Simulation summary

According to r2SCAN+rVV10, Ru_2 adsorbed on Cl-covered α-cristobalite SiO2(101) (4.9 Cl/nm²) (lowest-energy 3D or upright configuration) has a d_min(Ru-Ru) in the cluster of 2.10 Å, a shortest distance to a surface Cl atom of 2.79 Å, a Σq_Bader over the cluster atoms of 0.05 e, a net spin magnetization of the cluster by Hirshfeld partitioning of 4.0 μB and a metal–support adhesion energy of the whole cluster, with the free cluster held in its adsorbed shape (positive if bound) of 0.48 eV.
According to r²SCAN, an O atom (bonded to 2 In and 1 Ga; 3.63 Å from the defect) at an O vacancy holding two H (charge 0; as two H on metals; the missing O was bonded to 1 In and 2 Ga; nearest metals Ga at 1.9 Å, Ga at 2.0 Å, In at 2.5 Å, In at 3.1 Å and In at 3.3 Å) in In-Ga-O in the amorphous phase (In:Ga at. ratio 2:1) (remark: such values missed their lab check; a learned potential made the glass) has a ¹⁷O C_Q of 5.84 MHz and a quadrupole asymmetry parameter η of 0.22.
At the B3LYP-D4/C-PCM level, the first transition state in the aqueous cleavage of the Si-F bond of Si(OH)3-F by OH⁻ (1 further explicit water, etchant at 1 mol/L, associative path; at this point: Si-O forms and H transfer) shows a Si-F bond distance (bond to the leaving group) of 1.632 Å, an unsigned wavenumber of the imaginary mode of 160 cm^-1, a silicon–oxygen separation along the forming bond of 2.513 Å and a forming bond–leaving group bond angle of 173 °.
According to r²SCAN, a Zn atom (bonded to 4 O; 2.30 Å from the defect) at interstitial H (charge -1; as a hydroxyl; nearest metals Zn at 2.3 Å, In at 2.5 Å, Zn at 2.5 Å, Zn at 2.7 Å and In at 3.0 Å) in amorphous In-Zn oxide (In:Zn = 1:1) (remark: such values missed their lab check; a learned potential made the glass; it may ionize in a larger cell; metals trap two of the electrons, and in HSE06 such forms are almost never as stable as charge +1; includes a lasting rearrangement of the glass) has a nuclear quadrupole coupling constant C_Q of ⁶⁷Zn of -22.8 MHz and a quadrupole asymmetry parameter η of 0.59.
At the B3LYP-D4/C-PCM level, Si–O bond cleavage in Si(GeH3)3-OH (a cluster model of SiGe) by HF2⁻ in aqueous solution (plus 3 explicit H2O, etchant conc. 1 M, proceeding associatively) (remark: this method missed its lab check) shows a free energy rise between the two structures that determine the ωB97M-V barrier (25 °C) of 59.4 kJ mol⁻¹.
According to HSE06 on r2SCAN+rVV10 geometries, the 180° domain wall on (010) in polar orthorhombic (Pca21) Hf0.929Y0.036Nb0.036O2 (with the tetragonal pattern reversed and the polar layers in register, which is locally Pbca, one random arrangement of 168 sites) (remark: not checked against measurements) has a domain-wall energy of -29 mJ/m².
At the HSE level, Cu on Al's site in GaAl3P4 (P-43m) (an ordered alloy) shows a Cu–P nearest-neighbour bond length for charge -2 of 2.31 Å and a Cu displacement from the ideal lattice site, charge state -2 of 0.01 Å.
At the ωB97M-V/C-PCM//B3LYP-D4 level, the reaction of the F⁻ anion with Y(OH)2(H2O)–OY(OH)2(H2O) (model compound for Y2O3) that cleaves the Y–O linkage in water (3 added explicit waters, c(etchant) = 1 mol/L, via initial addition of the new group to the metal) (remark: this method missed its lab check; in ωB97M-V/SMD it lies below a neighboring minimum, so is no barrier from that side; includes the metal's uptake of water; the metal may hold too few waters; forms with a further bridge, which can be much lower, were left out) shows a free energy of the second transition state (Y–O bond breaking and hydrogen transfer) with respect to the isolated reactants at 25 °C of -122.5 kJ mol⁻¹.
At the r²SCAN level, a N-for-O substitution complexed with a N-for-O substitution in m-HfO2 (3-fold Hf-coordinated O site (mean distance 2.08 Å) and 3-fold Hf-coordinated O site (mean distance 2.08 Å), total magnetic moment 1 μB for q = +3 and 2 μB for q = +2, metastable configuration for q = +2) (remark: it has rearranged away from the named sites) shows an offset ΔQ of the potential energy curve minima for charge states +3 and +2 of 2.81 amu^½ Å and a ΔR_max between charge states +3 and +2 of 0.33 Å.
According to r²SCAN, Se on As's site at the As core of the 90° Shockley partial in GaAs (F-43m) (Burgers vector 1/6⟨112⟩, line along ⟨110⟩, glide plane (111), core structure: glide set, with the double-period reconstruction, one defect per 16.0 Å of line) (remark: this method missed its lab check in Si; includes the potential of a charged line, which depends on the cell) has a dislocation binding energy for a Fermi level 0.2 eV above the valence band maximum, positive if attractive of -0.01 eV and a dislocation binding energy for a Fermi level 0.82 eV above the valence band maximum, positive if attractive of 1.68 eV.
At the PBEsol ΔSCF on HSE06 geometries level, an O atom (bonded to 2 Si at 1.64 Å with an angle of 142°; 2.1 Å from the defect's centre; at the Si/SiO2 interface at the channel's lower face) at a Si dangling bond (backed by two Si and one O) with added Cl (charge 0; 0.4 Å into the amorphous SiO2 from the Si/SiO2 interface at the channel's lower face) in a stack of La-incorporated HfO2/SiO2 on Si(001) (remark: atoms' shifts narrowly missed their lab check; one small model of the interface) shows an EB(O 1s, with defect) − EB(O 1s, same atom without defect) of 0.05 eV, an O 1s initial-state shift referenced to the same atom without the defect of 0.06 eV and a ΔEB^final(O 1s), screening term only, vs. the same atom without the defect of -0.01 eV.
At the HSE level, an interstitial B atom in ordered Mg0.5Zn0.5Se (P-4m2) (chemically ordered alloy) (remark: a lower state may be missing; this method missed its lab check) shows a highest stable charge q of 3 e and a q_min (lowest stable charge state) of -1 e.
At the r2SCAN on r2SCAN+rVV10 geometries level, γ-InSe (R3m) doped with As on 3.12% of the Se sites (5.3×10²⁰ cm⁻³) (layered bulk, q = 0 dopants in a periodic supercell, site adjacent to 3 In on the −z side of its layer, cell fixed at the host r2SCAN+rVV10 lattice, dopant site 3m, spin-orbit coupling not included) (remark: not checked against measurements; another form is close in energy, and other methods may prefer it) shows a doping-induced shift of the lowest sublevel of the split valence band edge of -0.540 eV, a share of the valence-band-edge spectral weight in the lowest split level of 9 %, a shift caused by doping in the second lowest of the levels split from the top of the valence band of 0.133 eV and a spectral weight in the next-to-lowest level arising from valence band edge splitting of 90 %.
At the GGA-PBEsol level, a (111) BaTiO3/BaZrO3 perovskite SL (period of 3 + 1 cation planes, relaxed to zero stress, space group P1, axes apc ≤ bpc ≤ cpc) (remark: not checked against measurements; functionals give different space groups) shows a mean polar off-centring of titanium along the a axis of 0.055 Å, a b component of the average Ti polar displacement of 0.064 Å and an average Ti polar off-centering along c of 0.090 Å.
At the DD-RSH-CAM level, an interstitial P atom in cristobalite-like GeSe2 (I-42d) (remark: a lower state may be missing; the guest may have taken a host atom's site; this method missed its lab check) shows a (+3/+1) charge transition level above the VBM of 0.34 eV, a (+3/+1) charge transition level below the CBM of 2.52 eV, a (+1/-1) charge transition level above the VBM of 1.30 eV and a (+1/-1) charge transition level below the CBM of 1.55 eV.
According to LDA + Kubo-Greenwood on PBEsol geometries, vacancies created by randomly removing Al atoms in Ni3Al (Pm-3m) (48% Al-site defects, equivalent to 12.0 in every 100 lattice sites, spins initialized ferromagnetically, lattice vibrations neglected, direction-averaged) (remark: over 15% unsure, as the sampled cells differ; any ferromagnetism of this host is weak, and may not be real; the lattice partly rebuilt itself on relaxing; a cell changed shape, which a film might not allow) has a spin-resolved residual resistivity for spin aligned with the starting magnetization of 84 μΩ cm and a residual electrical resistivity of the down-spin subband alone (initial moments taken as spin up) of 120 μΩ cm.
At the PBEsol on HSE06 geometries level, a S-for-P substitution complexed with a S-for-P substitution in zinc-blende GaP (F-43m) (charge +1, spin 1/2, about C2v symmetry, nucleus: P with 4 Ga at 2.32 to 2.36 Å, 6.0 Å from the atom with the most spin, mean of 2 alike) (remark: this charge is never the stable one) shows a Voronoi atomic spin population ρ of 0.017 electrons.
According to rev-vdW-DF2, Mo(NH3)(PF3)2* dissociation to Mo(NH3)(PF3)* + PF3* on β-Mo2N(001) (Mo/N termination) (remark: this method puts whole depositions too far uphill) has a ΔE_rxn (species adsorbed separately) of 0.52 eV.
According to r2SCAN+rVV10, the band of the scissor of CH2 bonded to C and N (mixed with the antisymmetric deformation of CH3 bonded to C; 3 modes per cell) at the reacting site after the step Si-H* + Hf(NEt2)4 → Si-Hf(NEt2)3* + HNEt2 on H-terminated Si(100)-(2×1) (one H per dimer atom) (1.2 nm² surface cell) (remark: not checked against measurements; the product may have lower forms) has an infrared intensity I⊥ (per cell, field perpendicular to the surface plane) of 1.6 km/mol.
At the DD-PBE0 level, Cl on O's site in amorphous Ga-Zn oxide (Ga:Zn = 2:1) (at an O site originally bonded to Ga at 1.84 Å, Ga at 1.88 Å, Zn at 1.96 Å) (remark: a learned potential made the glass; not checked against measurements; one site in one model) shows a Fermi level, counted upwards from the conduction band minimum, at which the ion takes two electrons and parts into a neutral O vacancy and a distant ion (charge +1) of -0.52 eV.
According to DD-RSH-CAM, a K-for-Cd substitution in zinc-blende CdTe (F-43m) (remark: a lower state may be missing; a further charge may be stable; this method missed its lab check) has a highest stable charge q of 1 e and a q_min (lowest stable charge state) of -1 e.
At the RPBE//r2SCAN+rVV10 level, the reaction HF(g) → HF(surface, split or whole) on hexagonal La2O3(0001), originally bare, with an adsorbed HF density of 0.8 nm⁻² (1.20 nm² supercell) (remark: not checked against measurements; a rebuilt layer, which a real surface needn't reach) shows an average reaction energy from zero to this coverage of -1.22 eV.
At the DD-PBE0 on HSE06 geometries level, a Sc-for-Si substitution complexed with an Al-for-Si substitution in 4H-SiC (P63mc) (4H polytype, charge -1, spin 1/2, on the hexagonal site of Si and the quasi-cubic site of Si, about Cs symmetry, nucleus: Si with 4 C at 1.85 to 1.91 Å, 3.36 Å from the atom with the most spin, mean of 2 alike) (remark: the isotropic part lacks core polarization) shows a ²⁹Si isotropic hyperfine coupling constant of 1.71 MHz and a ²⁹Si dipolar hyperfine coupling T (A∥ = a_iso + 2T) of -0.35 MHz.
At the PBEsol ΔSCF on r2SCAN+rVV10 geometries level, an S atom (bonded to Ta of the surface) of reacted SF4 (split into S (on Ta) and 4 × F (on Ta)) on clean, distorted cubic TaN(100) surface (θ = 0.65 nm⁻²) (remark: its lab check passed, but had no case like this; the thin slab distorts; the surface is metastable, as it has a lower form; the slab is probably too thin, so it may be 0.4 eV off; other products may be lower) shows a S 2p3/2 BE (vs. EF, one-point calibration to experiment) of 160.89 eV.